Calculated properties

Si(OEt)4 adsorbed on Ge(100)-(2×1), with one H on each dimer atom, coverage 0.78 per nm², intact by ωB97M-V//r2SCAN+rVV10 (remark: not checked against measurements) → electronic adsorption energy ΔE_ads, exothermic negative -0.68 eV
surface formed by adsorbing 14.2 H per nm² on clean NiSi(010) (Miller indices in the Pnma cell whose shortest axis is b), 1.13 nm² cell by r2SCAN+rVV10 (remark: a rebuilt layer, which a real surface needn't reach; from a provisional projection; the starting surface has a lower form) → initial mean ICOHP of intact Ni–Si backbonds, surface Ni later bonded to 2 added H -2.15 eV, average Ni-Si back-bond ICOHP after surface modification (unbroken bonds, surface Ni with 2 added H) -2.12 eV
unsupported 6-cation-layer ZrO2 (100) slab cleaved from the centrosymmetric orthorhombic Pbcn phase, indexed on a 5.0 × 5.6 × 5.2 Å cell, with 1 H2O taken up on each face per 29 Å² cell by r2SCAN on r2SCAN+rVV10 geometries (remark: the same calculation in r2SCAN+rVV10 missed its lab check; the Pbcn crystal isn't quite a minimum) → surface formation energy (mean of both faces, relative to the crystal and free H2O at 0 K) 0.84 J m⁻², ΔE per adsorbed H2O with respect to the clean film (negative when adsorption is favored) -2.225 eV
gaseous GeMe3(OtBu)⁺, doublet, cation of: (tert-butoxy)trimethylgermane by ωB97X-D3(BJ) → Ge–C distance (center to ligand) 1.928 Å, Ge–O interatomic distance 1.969 Å, smallest angle subtended at germanium by two bonded carbon atoms 115 deg, maximum C–Ge–C valence angle 117 deg, smallest C–Ge–O bond angle 97 deg, θ_max(C–Ge–O) 104 deg
anatase TiO2 supercell of 8 formula units with 2 Ti replaced by Al and 1 O vacancy, lowest arrangement found, stress-free, space group P-1, the ideal anatase cell's axes a ≤ b, single domain at 0 K and fixed strain by DFT-LDA (remark: the same calculation in r2SCAN+rVV10 missed its lab check; the anatase cell is partly reconstructed; a lower form of the anatase cell exists; its symmetry isn't settled) → b-axis relative permittivity between −1 and +1 MV/cm 20.7, b-axis polarization induced by an electric field of 1 MV/cm 1.74 μC/cm2, stored energy density at 1 MV/cm along the b axis 0.87 J/cm³
Gd-doped zinc-blende Ga0.75Sc0.25N (2.08% of cations replaced), stress-free, one quasi-random Ga35Sc12GdN48 cell by HSE06 on r2SCAN+rVV10 geometries (remark: not checked against measurements; 4f levels left out) → ΔEv relative to wurtzite (anion alignment) -0.11 eV, E_CBM − E_CBM(wurtzite), aligned at the anions -0.21 eV
GaN (gallium(III) nitride), Ag at the Ga position (Ag_Ga), in its lowest form at each charge by r2SCAN meta-GGA (remark: not checked against measurements) → lowest principal value of the defect elastic dipole, q = -2, Fermi energy at the valence-band maximum (expansion positive) 9.4 eV, intermediate principal value of the elastic dipole tensor (positive = expansive) for charge state -2, Fermi level at the VBM 9.4 eV, largest principal value of the elastic dipole tensor in charge state -2 with the Fermi level at the VBM (positive for lattice expansion) 15.7 eV
isolated system of one neutral scandium atom and one neutral iodine atom, lowest electronic state found, positive if the I end is positive by scalar-relativistic r2SCAN → electric dipole moment μ(r = 0.6 Å) -4.59 D, electric dipole moment μ(r = 0.7 Å) -2.99 D, electric dipole moment μ(r = 0.8 Å) -2.73 D, electric dipole moment μ(r = 0.9 Å) -2.99 D, electric dipole moment μ(r = 1 Å) -2.63 D, electric dipole moment μ(r = 1.1 Å) 0.17 D
Au (gold), Cu–vacancy defect pair (Cu_Au–V_Au), in the lowest form on its migration path by RPBE (remark: a rival form or path lies close; the same calculation in PBEsol missed its lab check) → lowest eigenvalue of the elastic dipole tensor (positive for lattice expansion) -9.9 eV, intermediate principal elastic dipole component (sign convention: positive = expansive) -9.8 eV, largest principal value of the elastic dipole tensor (positive for lattice expansion) -9.8 eV
reaction SiClOH* → OH* + SiCl* on Mo/Si-terminated tetragonal MoSi2(110) by rev-vdW-DF2 → oxygen-silicon distance in the activated complex (bond being broken) 2.42 Å, TS imaginary mode frequency with a frozen slab (absolute value) 60 cm⁻¹, q_Bader(ads) at the TS -0.77 e, ZPE difference between transition state and initial state -0.02 eV
ligand exchange [TaO(OH)3(H2O)2] + C6H6O2 → [Ta(C6H4O2)(OH)3(H2O)] + 2 H2O in water, ligand, in any protonation state: catecholate by ωB97M-V/SMD//B3LYP-D4 with 12 explicit outer waters (remark: not checked against measurements, and ωB97M-V/SMD's mean absolute error on binding constants is 1.8 log units) → base-10 logarithm of the equilibrium constant at 25 °C 5.1, standard Gibbs energy of reaction (ΔrG°) at 25 °C -29.1 kJ mol⁻¹
one F atom replacing one O atom in amorphous In-Ga-Zn oxide (In:Ga:Zn atomic ratio 5:1:3), at an O site originally bonded to Ga at 1.92 Å, Zn at 2.14 Å, In at 2.26 Å, In at 2.28 Å by r2SCAN meta-GGA (remark: a learned potential made the glass; not checked against measurements; one site in one model) → reaction energy for filling the oxygen vacancy with ½F2 (charge state 0 → +1, Fermi level at the CBM, negative if favorable) -5.27 eV, reaction energy for filling the oxygen vacancy with ½F2 (charge state +2 → +1, Fermi level at the CBM, negative if favorable) -4.53 eV
SiCH3* on mixed Ru/Si-terminated RuSi(110) (CsCl structure) by rev-vdW-DF2 → d_min(Si–Ru), adsorbate Si to surface Ru 2.32 Å, shortest bond from adsorbate Si to surface Si 2.62 Å, C-H bond length of the adsorbed species 1.10 Å, C-Si bond length of the adsorbed species 1.87 Å
amorphous InGaZnO4 (cooled at 3 K/ps), O atom (bonded to 1 In and 2 Ga at 1.84 to 2.15 Å), defect-free, quenched sample 8 by HSE06 on r2SCAN geometries (remark: such values missed their lab check; a learned potential made the glass) → oxygen-17 quadrupolar coupling C_Q 2.58 MHz
cleavage of the Si–Si bond in the Si cluster model Si(OH)3-SiH3 by aqueous OH⁻, 1 further explicit water, etchant at 1 mol/L, associative path by PBE0-D3(BJ)/SMD//B3LYP-D4 (remark: this method missed its lab check; with so few waters the separated reactants lie too high, so the etchant seems too reactive) → relative Gibbs energy of the post-reaction complex (25 °C, separated reactants as zero) -121.8 kJ mol⁻¹
reaction Ru(EtCp)* + O* → Ru* + cyclo[C(CH2CH3)(O)CHCHCHCH]* on Ru(10-15) by RPBE//rev-vdW-DF2 (remark: this method puts whole depositions too far uphill) → energy of reaction with all species adsorbed separately 1.96 eV
the gas-phase dissociative ionization e⁻ + TeMe(CF3) → Te(CF3)⁺ + CH3 + 2 e⁻ by CCSD(T)//ωB97X-D3(BJ) (remark: not checked against measurements) → 0 K thermochemical threshold energy 11.54 eV
w-AlN:In with In at 8.33% of cation sites, filling adjacent (0001) cation layers successively, stress-free, Al44In4N48 cell by r2SCAN+rVV10 → average effective coordination number of Al 4.0, d_mean(Al), bond length 1.897 Å, average effective coordination number of In 4.0, d_mean(In), bond length 2.090 Å, average effective coordination number of N 3.9, d_mean(N), bond length 1.905 Å
gaseous WOS, name: oxosulfidotungsten by ωB97M-V//ωB97X-D3(BJ) (remark: a ground state's spin is unsure; spin-contaminated) → triplet energy relative to the singlet (without ZPE) 0.03 eV
gaseous YFCl2, name: dichlorofluoroyttrium by PBE0-D3(BJ)//ωB97X-D3(BJ) (remark: not checked against measurements) → VIE 11.12 eV, adiabatic ionization energy 10.33 eV, electron affinity (vertical) 1.28 eV, adiabatic electron affinity (AEA) 1.38 eV, vertical detachment energy of the anion 1.59 eV
non-crystalline In–Ga–Zn oxide with [In]:[Ga]:[Zn] = 2:1:1, O atom (neighbours Zn at 2.03 Å (which has 4 O), Zn at 2.03 Å (4 O), In at 2.13 Å (6 O), In at 2.25 Å (6 O)), defect-free, quenched sample 4, 1 eV broadening, energy scale calibrated to ZnO's measured peak by r2SCAN with a full core hole (remark: not checked against measurements; a learned potential made the glass) → oxygen K-edge photoabsorption cross section at peak 1 of 4 0.95 Mb, peak absorption cross section at the oxygen K edge (2nd peak out of 4) 0.96 Mb, O K-edge absorption cross section at the 3rd of 4 peaks 0.95 Mb, O K-edge NEXAFS peak height (absolute cross section, 4th of 4 peaks) 0.37 Mb
4H-SiC(0001) with single-bilayer steps and hydrogen passivation everywhere but the reaction site, reaction BH2* → BH* + H* (decomposition of an adsorbed fragment; the group's H moves to a surface C atom that is two bonds from its site) at two neighbouring atoms of a step's edge (C-BH2 and bare C), 2.62 nm² cell by rev-vdW-DF2//r2SCAN+rVV10 (remark: r2SCAN+rVV10 missed its lab check on barriers; other bonds change too) → backward reaction barrier 1.42 eV
Bernal-stacked bilayer BN in the parallel Ab Bc configuration, under a vertical pressure of 4 GPa, sites lettered from the bottom, anions in capitals by rev-vdW-DF2 with spin-orbit coupling (remark: not checked against measurements) → electrostatic potential offset Δφ of the upper layer relative to the lower (averaged over atomic positions) 236.4 mV
polar dissociation of an isolated TeCl(NCO) molecule to TeCl⁺ and NCO⁻ by electron impact by B2GP-PLYP-D3(BJ)//ωB97X-D3(BJ) (remark: not checked against measurements) → 0 K thermochemical threshold energy 7.79 eV
non-crystalline In–Ga–Zn oxide with [In]:[Ga]:[Zn] = 1:1:2, In atom (neighbours O at 2.07, 2.07 and 2.12 Å; nearest metal Zn at 2.99 Å; 3.38 Å from the defect) with the most spin in its sphere at an O vacancy holding one H (charge 0; as H on metal; the missing O was bonded to 3 In and 1 Zn; nearest metals Zn at 1.9 Å, In at 2.2 Å, In at 2.8 Å, In at 3.4 Å and Zn at 3.8 Å) by LAK on r2SCAN geometries (remark: a learned potential made the glass; this form is never the stable one in HSE06) → s-orbital spin population in the atom's PAW sphere 0.132 electrons, atomic p spin population (PAW sphere) 0.099 electrons, atomic d spin population ρd within the PAW radius -0.001 electrons
wurtzite GaN with 16.7% Gd on the cation sublattice, (0001) film at +2% biaxial strain, one quasi-random Ga40Gd8N48 cell by r2SCAN+rVV10 → cell volume normalized per cation site 25.29 Å^3, axial ratio c/a 1.545, mean internal coordinate u 0.3885, average in-plane normal stress, (σ1 + σ2)/2, tension positive 6.2 GPa
the gas-phase dissociative ionization e⁻ + TMDSO → CH3SiH(O)CH3 + SiHMe2⁺ + 2 e⁻, parent molecule: 1,1,3,3-tetramethyldisiloxane by B2GP-PLYP-D3(BJ)//ωB97X-D3(BJ) (remark: not checked against measurements) → 0 K thermochemical threshold energy 12.45 eV
adsorbed Zr atom (Zr_ad) on free-standing monolayer 1T-ZrSe2 by HSE06 hybrid DFT (remark: such values missed their lab check) → acceptor ionization energy (0/1-) 1.03 eV, E_CBM - E(0/1-) 0.18 eV, Fermi-level position of the 0/-1 charge-state transition, with the vacuum level as zero -5.15 eV, E(1-/2-) - E_VBM 1.28 eV, E_CBM - E(1-/2-) -0.07 eV, Fermi-level position of the -1/-2 charge-state transition, with the vacuum level as zero -4.90 eV
anatase TiO2 with 3 Zr for Ti in 8 formula units, one quasi-random cell, stress-free, space group P2, the ideal anatase cell's axes a ≤ b by PBEsol on r2SCAN+rVV10 geometries (remark: this method missed its lab check) → a-axis high-frequency permittivity ε∞ 5.90, bb component of the electronic dielectric tensor 5.90, high-frequency dielectric constant along c 5.39
interstitial H near the interface of Si0.5Ge0.5 strained to Si(001), 6.8 Å into the Si from interface 1, bonded to 2 Si at charge +1, bonded to 1 Si at charge -1 by HSE06 hybrid DFT (remark: one site in one model; this method missed its lab check; includes rebonding) → ΔQ between the relaxed geometries of charge states +1 and -1 4.8 amu^½ Å
monoclinic gallium(III) oxide, Ti–vacancy defect pair (Ti_Ga–V_Ga), charge 0, spin 1, on the Ga site with 4 O at a mean 1.84 Å and the Ga site with 4 O at a mean 1.84 Å, about C2h symmetry, nucleus: O with 2 Ga at 1.98 Å, with the most spin, mean of 2 alike by DD-PBE0 on HSE06 geometries → a_iso(¹⁷O) -23.8 MHz, axial component of the ¹⁷O hyperfine tensor, (A∥ − A_iso)/2 -68.1 MHz, oxygen-17 quadrupole coupling constant (QCC) -14.9 MHz, integrated spin magnetization in the atom's Voronoi volume 0.941 electrons
quartz (silicon dioxide) (#154), C–F defect pair (C_O–F_i), charge 0, spin 1/2, about C1 symmetry, nucleus: O with 2 Si at 1.61 to 1.62 Å, 2.74 Å from the atom with the most spin by r2SCAN on HSE06 geometries (remark: in a test radical the isotropic part was over 25% off the all-electron value) → a_iso(¹⁷O) -10.5 MHz, axial component of the ¹⁷O hyperfine tensor, (A∥ − A_iso)/2 -2.48 MHz